Computed values

crystal	symmetry	system	theory	film's refractive index n at 365 nm	film's extinction coefficient k at 365 nm
half-Heusler HfCoBi	F-43m	gap: own, wavelength: 365, period: 100, width: 30, height: 150	r²SCAN+rVV10, with independent particles	3.75	3.16
ScNb3O6	P6322	gap: HSE06, wavelength: 365, period: 100, width: 30, height: 150	r²SCAN with the gap of HSE06, with independent particles	3.61	1.29
Ru<sub>3</sub>OsGa<sub>4</sub>Al<sub>4</sub>	#99	gap: HSE06, wavelength: 365, period: 100, width: 30, height: 170	r²SCAN, with independent particles	3.99	2.42
Cu<sub>8</sub>Si<sub>29</sub>Se<sub>11</sub>	#25	gap: HSE06, wavelength: 365, period: 100, width: 30, height: 150	r²SCAN, with independent particles	4.26	1.51
TaGeSb	#129	gap: HSE06, wavelength: 365, period: 100, width: 30, height: 150	PBEsol, with independent particles	3.91	2.93
PdMoO<sub>4</sub>	#65	gap: HSE06, wavelength: 365, period: 100, width: 30, height: 150	r²SCAN+U, with independent particles	2.47	1.64
3R-CuRhO<sub>2</sub>	-	gap: HSE06, wavelength: 365, period: 100, width: 30, height: 150	r²SCAN with the gap of HSE06, with independent particles	3.84	0.80
HgGe<sub>5</sub>Si<sub>2</sub>SbAs	#44	gap: HSE06, wavelength: 365, period: 100, width: 30, height: 100	r²SCAN, with independent particles	3.97	2.31
Sc<sub>3</sub>TiRh<sub>4</sub>AsTe<sub>3</sub>	#111	gap: G0W0, wavelength: 365, period: 100, width: 30, height: 150	r²SCAN with the gap of G0W0 from r²SCAN, with independent particles	3.23	2.33